{"compound": "ZrTe2S", "space_group": "P21/m", "system": "(10-3) surface", "method": "rev-vdW-DF2", "surface energy [J/m2]": 0.28}